AuInPdSn (space group P3m1, no. 156); PET-MAD-S 1.6 (machine-learned potential); volume 21.2 Å³ per atom